## Ti63Al (Fmm2)
r²SCAN results
atomic volume: 17 Å3/atom

## ZrZn16Ge15As8P24(01-1) (P1)
r²SCAN results
specific surface energy: 0.9 J/m^2